[In(C4H4NO2)(H2O)5]²⁺ complex in water, octahedral, singlet, ligand bound by 1 amide N; ligand, in any protonation state: succinimidate by B3LYP-D4/C-PCM with 12 explicit outer waters → mean bond length from In to the ligand's amide N 2.219 Å, mean bond length ⟨In–O_w⟩ 2.206 Å, number of H-bonds donated to outer-shell waters 8, number of H-bonds accepted by the solute from the outer waters 3
Ru [P63/mmc], step along [1-210] (that of faces tilted towards (10-10)) on the (10-11) surface, unreconstructed, terrace ending in a close pair of planes, one layer high, from the vicinal (30-32) surface with terraces 13.4 Å wide, lowest-energy edge termination in PBEsol, whose least coordinated atom is Ru with 8 neighbours by GGA-PBEsol → decrease in step formation energy per step period upon structural relaxation -2 meV, excess broken bonds over the flat terrace per repeat unit of the step edge (bond length ≤ 3.15 Å) 0.62, period along the step edge 2.69 Å, height of the surface step 2.04 Å
oxygen-deficient In-doped rutile TiO2 (4 Ti-site In and 2 O vacancies in 8 f.u.), lowest arrangement found, stress-free, space group Imma, the ideal rutile cell's axes a ≤ b, single domain at 0 K and fixed strain by r²SCAN+rVV10 with PBEsol's Born charges and ε∞ (remark: this method missed its lab check; the rutile cell is probably only metastable; undoped rutile TiO2 comes out much too soft) → minimum eigenvalue of the total (electronic + ionic) dielectric tensor 10.7, intermediate principal static dielectric constant 19.2, largest principal component of the total (electronic + ionic) static dielectric tensor 25.8
MoOF2(ads) → MoOF(ads) + F(ads) on the Mo(110) surface by harmonic transition-state theory on rev-vdW-DF2 (remark: this method missed its lab check on barriers) → log10(k_1/s⁻¹), forward step, T = 200 °C 7.6, log10(k_1/s⁻¹), forward step, T = 300 °C 8.5, log10(k_1/s⁻¹), forward step, T = 400 °C 9.1, log10(k_rev/s⁻¹) at 300 °C, per site at unit coverages 5.6